{"formula": "Nb2W3Mo4", "sg": "P-3m1", "xc": "r2SCAN+SOC", "remark": "doubtful: it includes the strain energy of another functional's geometry", "formation energy [eV/atom]": -0.1}
{"formula": "Ca3NiCu", "sg": "P21/m", "xc": "MS-PBEl", "remark": "doubtful: it includes the strain energy of another functional's geometry", "formation energy [eV/atom]": 0.0}